{"formula": "gas-phase reaction CpIn + HI → InI + C5H6", "xc": "ωB97M-V//ωB97X-D3(BJ)", "quantum tunnelling correction factor at 100 °C from the Eckart model for the highest transition state": 1.7, "quantum tunnelling correction factor at 200 °C from the Eckart model for the highest transition state": 1.4, "quantum tunnelling correction factor at 300 °C from the Eckart model for the highest transition state": 1.2, "quantum tunnelling correction factor at 400 °C from the Eckart model for the highest transition state": 1.2}
{"formula": "PtCl2(CO) + HBr → PtHBrCl2(CO) (gas phase, oxidative addition)", "xc": "ωB97M-V//ωB97X-D3(BJ)", "quantum tunnelling correction factor at 100 °C from the Eckart model for the highest transition state": 1, "quantum tunnelling correction factor at 200 °C from the Eckart model for the highest transition state": 1, "quantum tunnelling correction factor at 300 °C from the Eckart model for the highest transition state": 1, "quantum tunnelling correction factor at 400 °C from the Eckart model for the highest transition state": 1}
{"formula": "vapor-phase conversion of SiH2(CH3)(N(CH3)2) to SiH(CH3)2(N(CH3)2) through ligand exchange with Al(CH3)3 (coproduct AlH(CH3)2)", "xc": "ωB97M-V//ωB97X-D3(BJ)", "quantum tunnelling correction factor at 100 °C from the Eckart model for the highest transition state": 1, "quantum tunnelling correction factor at 200 °C from the Eckart model for the highest transition state": 1, "quantum tunnelling correction factor at 300 °C from the Eckart model for the highest transition state": 1, "quantum tunnelling correction factor at 400 °C from the Eckart model for the highest transition state": 1}
{"formula": "the gas-phase protolysis Sn(OH)Cl3 + H2O → Sn(OH)2Cl2 + HCl", "xc": "ωB97M-V//ωB97X-D3(BJ)", "quantum tunnelling correction factor at 100 °C from the Eckart model for the highest transition state": 1, "quantum tunnelling correction factor at 200 °C from the Eckart model for the highest transition state": 1, "quantum tunnelling correction factor at 300 °C from the Eckart model for the highest transition state": 1, "quantum tunnelling correction factor at 400 °C from the Eckart model for the highest transition state": 1}
{"formula": "protolytic cleavage of a ligand from RhCl3 by (CH3)3CNH2 yielding Rh((CH3)3CNH)Cl2 and HCl in the gas phase", "xc": "ωB97M-V//ωB97X-D3(BJ)", "Eckart transmission coefficient at 100 °C for the highest-energy transition state of the singlet path": 1, "Eckart transmission coefficient at 200 °C for the highest-energy transition state of the singlet path": 1, "Eckart transmission coefficient at 300 °C for the highest-energy transition state of the singlet path": 1, "Eckart transmission coefficient at 400 °C for the highest-energy transition state of the singlet path": 1}
{"formula": "gas-phase oxidative addition Mo(EtCp)2 + CH3CH2I → Mo(C2H5)(EtCp)2I", "xc": "ωB97M-V//ωB97X-D3(BJ)", "Eckart transmission coefficient at 100 °C for the highest-energy transition state of the singlet path": 1.1, "Eckart transmission coefficient at 200 °C for the highest-energy transition state of the singlet path": 1.1, "Eckart transmission coefficient at 300 °C for the highest-energy transition state of the singlet path": 1, "Eckart transmission coefficient at 400 °C for the highest-energy transition state of the singlet path": 1}
{"formula": "gas-phase protolysis TaH3Cp2 + HCOOH → TaH3(HCOO)Cp + CpH", "xc": "ωB97M-V//ωB97X-D3(BJ)", "quantum tunnelling correction factor at 100 °C from the Eckart model for the highest transition state": 2.2, "quantum tunnelling correction factor at 200 °C from the Eckart model for the highest transition state": 1.6, "quantum tunnelling correction factor at 300 °C from the Eckart model for the highest transition state": 1.4, "quantum tunnelling correction factor at 400 °C from the Eckart model for the highest transition state": 1.3}
{"formula": "the gas-phase ligand exchange RhF6 + SiCl4 → RhClF5 + SiCl3F", "xc": "ωB97M-V//ωB97X-D3(BJ)", "quantum tunnelling correction factor at 100 °C from the Eckart model for the highest transition state": 1, "quantum tunnelling correction factor at 200 °C from the Eckart model for the highest transition state": 1, "quantum tunnelling correction factor at 300 °C from the Eckart model for the highest transition state": 1, "quantum tunnelling correction factor at 400 °C from the Eckart model for the highest transition state": 1}
{"formula": "gas-phase reaction Rh(acac)(cod) + SiHCl3 = Rh(SiCl3)(cod) + acacH", "case": "Hacac: acetylacetone (enol), acac: acetylacetonate, cod: 1,5-cyclooctadiene", "xc": "ωB97M-V//ωB97X-D3(BJ)", "quantum tunnelling correction factor at 100 °C from the Eckart model for the highest transition state": 1, "quantum tunnelling correction factor at 200 °C from the Eckart model for the highest transition state": 1, "quantum tunnelling correction factor at 300 °C from the Eckart model for the highest transition state": 1, "quantum tunnelling correction factor at 400 °C from the Eckart model for the highest transition state": 1}
{"formula": "the gas-phase protolysis W(NH2)3Cl3 + NH3 → W(NH2)4Cl2 + HCl", "xc": "ωB97M-V//ωB97X-D3(BJ) (ωB97X-V for some structures)", "quantum tunnelling correction factor at 100 °C from the Eckart model for the highest transition state": 1, "quantum tunnelling correction factor at 200 °C from the Eckart model for the highest transition state": 1, "quantum tunnelling correction factor at 300 °C from the Eckart model for the highest transition state": 1, "quantum tunnelling correction factor at 400 °C from the Eckart model for the highest transition state": 1}
{"formula": "gas-phase protolysis MgCp2 + CH3OH → Mg(CH3O)Cp + CpH", "xc": "ωB97M-V//ωB97X-D3(BJ)", "quantum tunnelling correction factor at 100 °C from the Eckart model for the highest transition state": 1, "quantum tunnelling correction factor at 200 °C from the Eckart model for the highest transition state": 1, "quantum tunnelling correction factor at 300 °C from the Eckart model for the highest transition state": 1, "quantum tunnelling correction factor at 400 °C from the Eckart model for the highest transition state": 1}
{"formula": "gas-phase conversion of SiH(CH3)3 to CH3Si(CH3)2PH2 via protonolysis by PH3 with release of H2", "xc": "ωB97M-V//ωB97X-D3(BJ)", "quantum tunnelling correction factor at 100 °C from the Eckart model for the highest transition state": 12, "quantum tunnelling correction factor at 200 °C from the Eckart model for the highest transition state": 3.4, "quantum tunnelling correction factor at 300 °C from the Eckart model for the highest transition state": 2.1, "quantum tunnelling correction factor at 400 °C from the Eckart model for the highest transition state": 1.7}
{"formula": "the gas-phase protolysis Cu(acac)2 + (CH3)2NNH2 → Cu(CH3N(CH3)NH)(acac) + Hacac", "case": "Hacac: acetylacetone (enol), acac: acetylacetonate", "xc": "ωB97M-V//ωB97X-D3(BJ)", "quantum tunnelling correction factor at 100 °C from the Eckart model for the highest transition state": 1, "quantum tunnelling correction factor at 200 °C from the Eckart model for the highest transition state": 1, "quantum tunnelling correction factor at 300 °C from the Eckart model for the highest transition state": 1, "quantum tunnelling correction factor at 400 °C from the Eckart model for the highest transition state": 1}
{"formula": "gas-phase protolysis W((CH3)3CN)2(N(CH3)2)2 + CH3OH → W((CH3)3CN)2(N(CH3)2)(CH3O) + HN(CH3)2", "xc": "ωB97M-V//ωB97X-D3(BJ)", "quantum tunnelling correction factor at 100 °C from the Eckart model for the highest transition state": 1.2, "quantum tunnelling correction factor at 200 °C from the Eckart model for the highest transition state": 1.1, "quantum tunnelling correction factor at 300 °C from the Eckart model for the highest transition state": 1.1, "quantum tunnelling correction factor at 400 °C from the Eckart model for the highest transition state": 1.1}
{"formula": "PtCl2(CO)2 + SiHCl3 → PtH(SiCl3)Cl2(CO)2 (gas phase, oxidative addition)", "xc": "ωB97M-V//ωB97X-D3(BJ)", "quantum tunnelling correction factor at 100 °C from the Eckart model for the highest transition state": 1, "quantum tunnelling correction factor at 200 °C from the Eckart model for the highest transition state": 1, "quantum tunnelling correction factor at 300 °C from the Eckart model for the highest transition state": 1, "quantum tunnelling correction factor at 400 °C from the Eckart model for the highest transition state": 1}
{"formula": "protolytic cleavage of a ligand from Ga(CH3)3 by CH3C(O)OH yielding Ga(CH3C(O)O)(CH3)2 and CH4 in the gas phase", "xc": "ωB97M-V//ωB97X-D3(BJ)", "quantum tunnelling correction factor at 100 °C from the Eckart model for the highest transition state": 1, "quantum tunnelling correction factor at 200 °C from the Eckart model for the highest transition state": 1, "quantum tunnelling correction factor at 300 °C from the Eckart model for the highest transition state": 1, "quantum tunnelling correction factor at 400 °C from the Eckart model for the highest transition state": 1}
{"formula": "gas-phase ligand exchange WH2Cp2 + Al(N(CH3)2)3 → WH(N(CH3)2)Cp2 + AlH(N(CH3)2)2", "xc": "ωB97M-V//ωB97X-D3(BJ)", "quantum tunnelling correction factor at 100 °C from the Eckart model for the highest transition state": 1.1, "quantum tunnelling correction factor at 200 °C from the Eckart model for the highest transition state": 1, "quantum tunnelling correction factor at 300 °C from the Eckart model for the highest transition state": 1, "quantum tunnelling correction factor at 400 °C from the Eckart model for the highest transition state": 1}
{"formula": "gas-phase abstraction Mo((CH3)3CN)2Cl2 + CH3 → Mo(CH3C(CH2)(CH3)N)((CH3)3CN)Cl2 + CH4", "xc": "ωB97M-V//ωB97X-D3(BJ)", "quantum tunnelling correction factor at 100 °C from the Eckart model for the highest transition state": 14, "quantum tunnelling correction factor at 200 °C from the Eckart model for the highest transition state": 4.5, "quantum tunnelling correction factor at 300 °C from the Eckart model for the highest transition state": 2.7, "quantum tunnelling correction factor at 400 °C from the Eckart model for the highest transition state": 2}
{"formula": "the gas-phase protolysis TaI5 + CH3CH(CH3)OH → Ta(CH3CH(CH3)O)I4 + HI", "xc": "ωB97M-V//ωB97X-D3(BJ)", "quantum tunnelling correction factor at 100 °C from the Eckart model for the highest transition state": 1, "quantum tunnelling correction factor at 200 °C from the Eckart model for the highest transition state": 1, "quantum tunnelling correction factor at 300 °C from the Eckart model for the highest transition state": 1, "quantum tunnelling correction factor at 400 °C from the Eckart model for the highest transition state": 1}
{"formula": "gas-phase oxidative addition Pt(CH3)2(cod) + SiH2Cl2 → Pt(SiH2Cl)(CH3)2(cod)Cl", "case": "cod: 1,5-cyclooctadiene", "xc": "ωB97M-V//ωB97X-D3(BJ)", "quantum tunnelling correction factor at 100 °C from the Eckart model for the highest transition state": 1, "quantum tunnelling correction factor at 200 °C from the Eckart model for the highest transition state": 1, "quantum tunnelling correction factor at 300 °C from the Eckart model for the highest transition state": 1, "quantum tunnelling correction factor at 400 °C from the Eckart model for the highest transition state": 1}
{"formula": "gas-phase conversion of SiBr4 to SiBr3OOH via protonolysis by H2O2 with release of HBr", "xc": "ωB97M-V//ωB97X-D3(BJ)", "quantum tunnelling correction factor at 100 °C from the Eckart model for the highest transition state": 1.1, "quantum tunnelling correction factor at 200 °C from the Eckart model for the highest transition state": 1.1, "quantum tunnelling correction factor at 300 °C from the Eckart model for the highest transition state": 1, "quantum tunnelling correction factor at 400 °C from the Eckart model for the highest transition state": 1}
{"formula": "gas-phase silylation Ni(CH2CHCH2)Cp + SiHCl3 → Ni(SiCl3)Cp + CH3CHCH2", "xc": "ωB97M-V//ωB97X-D3(BJ)", "Eckart transmission coefficient at 100 °C for the highest-energy transition state of the singlet path": 1.5, "Eckart transmission coefficient at 200 °C for the highest-energy transition state of the singlet path": 1.3, "Eckart transmission coefficient at 300 °C for the highest-energy transition state of the singlet path": 1.2, "Eckart transmission coefficient at 400 °C for the highest-energy transition state of the singlet path": 1.1}
{"formula": "gas-phase reaction CoCp(CO) + Si(OH)3(Si(OH)3) → Co(Si(OH)3)2Cp(CO)", "case": "second reactant: a molecular model of an oxygen vacancy, which is an Si-Si bond; surface modeled: silica", "xc": "ωB97M-V//ωB97X-D3(BJ)", "remark": "another of the model's groups binds in the highest saddle, which may lie too low; spin-contaminated", "Eckart transmission coefficient at 100 °C for the highest-energy transition state of the singlet path": 1, "Eckart transmission coefficient at 200 °C for the highest-energy transition state of the singlet path": 1, "Eckart transmission coefficient at 300 °C for the highest-energy transition state of the singlet path": 1, "Eckart transmission coefficient at 400 °C for the highest-energy transition state of the singlet path": 1}
{"formula": "gas-phase protolysis Pt(MeCp)(CH3)(OH)2 + H2O → Pt(MeCp)(OH)3 + CH4", "xc": "ωB97M-V//ωB97X-D3(BJ)", "quantum tunnelling correction factor at 100 °C from the Eckart model for the highest transition state": 4, "quantum tunnelling correction factor at 200 °C from the Eckart model for the highest transition state": 2.2, "quantum tunnelling correction factor at 300 °C from the Eckart model for the highest transition state": 1.7, "quantum tunnelling correction factor at 400 °C from the Eckart model for the highest transition state": 1.4}
{"formula": "protolytic cleavage of a ligand from TiF4 by CH3C(O)OH yielding Ti(CH3C(O)O)F3 and HF in the gas phase", "xc": "ωB97M-V//ωB97X-D3(BJ)", "quantum tunnelling correction factor at 100 °C from the Eckart model for the highest transition state": 1, "quantum tunnelling correction factor at 200 °C from the Eckart model for the highest transition state": 1, "quantum tunnelling correction factor at 300 °C from the Eckart model for the highest transition state": 1, "quantum tunnelling correction factor at 400 °C from the Eckart model for the highest transition state": 1}
{"formula": "vapor-phase conversion of SiH(CH3)2(N(CH3)2) to SiH2(CH3)(N(CH3)2) through ligand exchange with BH3 (coproduct BH2CH3)", "xc": "ωB97M-V//ωB97X-D3(BJ)", "quantum tunnelling correction factor at 100 °C from the Eckart model for the highest transition state": 1.1, "quantum tunnelling correction factor at 200 °C from the Eckart model for the highest transition state": 1, "quantum tunnelling correction factor at 300 °C from the Eckart model for the highest transition state": 1, "quantum tunnelling correction factor at 400 °C from the Eckart model for the highest transition state": 1}
{"formula": "gas-phase protolysis Ti(N(CH3)2)2Cl2 + N2H4 → Ti(N(CH3)2)(NH2NH)Cl2 + HN(CH3)2", "xc": "ωB97M-V//ωB97X-D3(BJ)", "quantum tunnelling correction factor at 100 °C from the Eckart model for the highest transition state": 2.8, "quantum tunnelling correction factor at 200 °C from the Eckart model for the highest transition state": 1.9, "quantum tunnelling correction factor at 300 °C from the Eckart model for the highest transition state": 1.6, "quantum tunnelling correction factor at 400 °C from the Eckart model for the highest transition state": 1.4}
{"formula": "reaction of MoOCl3 with Si2Cl6 to form MoO(SiCl3)Cl2 and SiCl4 in the gas phase", "xc": "ωB97M-V//ωB97X-D3(BJ)", "quantum tunnelling correction factor at 100 °C from the Eckart model for the highest transition state": 1, "quantum tunnelling correction factor at 200 °C from the Eckart model for the highest transition state": 1, "quantum tunnelling correction factor at 300 °C from the Eckart model for the highest transition state": 1, "quantum tunnelling correction factor at 400 °C from the Eckart model for the highest transition state": 1}
{"formula": "the gas-phase protolysis Ir(Me-amd)(CO)2 + HCOOH → Ir(HCOO)(CO)2 + HMe-amd", "case": "HMe-amd: N,N'-dimethylacetamidine, Me-amd: N,N'-dimethylacetamidinate", "xc": "ωB97M-V//ωB97X-D3(BJ)", "quantum tunnelling correction factor at 100 °C from the Eckart model for the highest transition state": 1, "quantum tunnelling correction factor at 200 °C from the Eckart model for the highest transition state": 1, "quantum tunnelling correction factor at 300 °C from the Eckart model for the highest transition state": 1, "quantum tunnelling correction factor at 400 °C from the Eckart model for the highest transition state": 1}
{"formula": "gas-phase Cp protonolysis RuEtCp(CO)2 + PH3 → Ru(C2H5)(PH2)(CO)2 + CpH", "xc": "ωB97M-V//ωB97X-D3(BJ)", "quantum tunnelling correction factor at 100 °C from the Eckart model for the highest transition state": 1, "quantum tunnelling correction factor at 200 °C from the Eckart model for the highest transition state": 1, "quantum tunnelling correction factor at 300 °C from the Eckart model for the highest transition state": 1, "quantum tunnelling correction factor at 400 °C from the Eckart model for the highest transition state": 1}
{"formula": "gas-phase formation of MoH(CH2CHCH2)3 and CH2CHCH2SiH2SiH3 from Mo(CH2CHCH2)4 and Si2H6 via ligand exchange", "xc": "ωB97M-V//ωB97X-D3(BJ)", "quantum tunnelling correction factor at 100 °C from the Eckart model for the highest transition state": 1, "quantum tunnelling correction factor at 200 °C from the Eckart model for the highest transition state": 1, "quantum tunnelling correction factor at 300 °C from the Eckart model for the highest transition state": 1, "quantum tunnelling correction factor at 400 °C from the Eckart model for the highest transition state": 1}
{"formula": "the gas-phase ligand exchange NbH3Cp2 + AlCl3 → NbH3CpCl + AlCpCl2", "xc": "ωB97M-V//ωB97X-D3(BJ)", "quantum tunnelling correction factor at 100 °C from the Eckart model for the highest transition state": 1, "quantum tunnelling correction factor at 200 °C from the Eckart model for the highest transition state": 1, "quantum tunnelling correction factor at 300 °C from the Eckart model for the highest transition state": 1, "quantum tunnelling correction factor at 400 °C from the Eckart model for the highest transition state": 1}